Computed values

Pt7Rh9Ta4 (No. 123) | GGA-PBEsol | density 17.15 g/cm^3 | ΔE vs. competing phases 23 meV/atom | total density of states (TDOS) at E_F 0.88 per eV per atom
As2BeGe (No. 29) | HSE | calculated energy band gap 1.3 eV
K18Ni10O40Sn11 (No. 1) | r2SCAN+U | atomic volume 13 Å3/atom
CuNb2Ni5 (No. 123), (112) facet, slab: large | RPBE | E_ad of N using RPBE -0.58 eV
Al3O6V (No. 3) | r²SCAN | atomic volume 9 Å3/atom
AgAu2In3O6 (No. 12) | r2SCAN+rVV10 | atomic volume 15 Å3/atom
Lu2Te3 (C2/m) | r2SCAN+D4 | density 7.34 g/cm^3 | ΔE vs. competing phases 56 meV/atom; vs lab value: Lu2Te3 (orthorhombic, Fddd): density 7.8 g/cm³ (298 K)
LaPd6Y (No. 123), (101) facet | r²SCAN | work function 3.6 eV
HgZn2BeTe4 (I-42m) | G0W0 with spin-orbit coupling | calculated energy band gap 2.0 eV
GaSi2C4P (I-42m) | r²SCAN | rigidity modulus 191 GPa | Young's modulus (Y) 446 GPa
Ca5Ge10Y4 (No. 38) | r²SCAN | density 4.79 g/cm^3 | ΔE vs. competing phases 35 meV/atom | cohesion energy 4.24 eV/atom | total density of states (TDOS) at E_F 0.45 per eV per atom
AgCd2InS4 (No. 8) | r2SCAN+rVV10 | atomic volume 25 Å3/atom
Al18Ti6VZn3 (No. 148) | r²SCAN (remark: the magnetic order is undecided) | magnetization M 0.1 μB/atom
Cu6KO8 (No. 12), (021) facet | r2SCAN+U+rVV10 | surface energy per unit area 0.6 J m⁻²
Na3InGa2O6 (C2/m) | HSE | calculated minimum direct band gap 4.56 eV | calculated band gap with SOC 4.45 eV
Ni2O12Pd5 (No. 10) | r2SCAN+U | weighted surface energy γ̄ (Wulff shape) 0.86 J m⁻² | area fraction of the dominant facet family in the Wulff shape 49 % | flatness of the Wulff construction 3.02 | elongation of the equilibrium morphology 1.06 | formation energy ΔE_f for a 5 nm crystallite -0.550 eV/atom